At the DFT-r2SCAN level, CsK3S2 in I-42d (remark: doubtful) shows a hole effective mass m_h* harmonically averaged over directions of 2.930 m₀. At the WC level, ordered Mg₀.₂₅Hg₀.₇₅Se in C2/m, no. 12 (remark: doubtful: the gap is so narrow that the bands may be inverted) shows a hole effective mass m_h* harmonically averaged over directions of 0.383 m₀. According to DFT-PBEsol, Li₂InNaRb₄Te₄ in I4̄2m, no. 121 has a hole effective mass m_h* harmonically averaged over directions of 0.620 m₀, a polycrystalline shear modulus in the Voigt-Reuss-Hill approximation of 3.53 GPa, an E_VRH of 9.95 GPa, an elastic stiffness c11 of 30.17 GPa and an elastic stiffness c12 of 9.56 GPa. According to rev-vdW-DF2, Sn₂Hf₃S₃Se₇ in P3m1, no. 156 has a hole effective mass m_h* harmonically averaged over directions of 0.535 m₀. At the r2SCAN+D3(BJ) level, eriochalcite (H₄CuO₂Cl₂) (5 GPa) (remark: doubtful) shows a hole effective mass m_h* harmonically averaged over directions of 3.140 m₀. According to DFT-r2SCAN, cubic CaSiO3 perovskite in Pm-3m (at 9 GPa) has a hole effective mass m_h* harmonically averaged over directions of 0.867 m₀. According to DFT-PBEsol, lapieite (NiCuSbS₃) (-0.5% biaxial strain parallel to (001)) (remark: doubtful: the gap is so narrow that the bands may be inverted) has a hole effective mass m_h* harmonically averaged over directions of 0.578 m₀. According to GFN1-xTB (tight binding), Ag2ZnI4 in Aem2 (remark: doubtful) has a hole effective mass m_h* harmonically averaged over directions of 1.105 m₀. At the r2SCAN+D3(BJ) level, C4H4O2 in P21 (remark: doubtful) shows a hole effective mass m_h* harmonically averaged over directions of 2.989 m₀. According to GAM, Tl2GeClBr3 in Immm has a hole effective mass m_h* harmonically averaged over directions of 0.235 m₀ and a median optical transition energy of 4.529 eV. At the DFT-PBEsol level, MgBe3Ge4P8 in C2 (-2.25% biaxial strain in the (001) plane, other dimensions held) shows a hole effective mass m_h* harmonically averaged over directions of 0.311 m₀ and a mean in-plane stress σ_∥ (positive = tensile) of -5.042 GPa. According to DFT-PBEsol, delafossite CuLaO₂ in R3̄m, no. 166 (+3% biaxial strain parallel to (112̄0)) (remark: doubtful) has a hole effective mass m_h* harmonically averaged over directions of 2.144 m₀.